Simulation summary

At the HSE06 level, Li₂TiCrSe₄ (space group P2/m) shows a net moment of 0.50 μB/atom.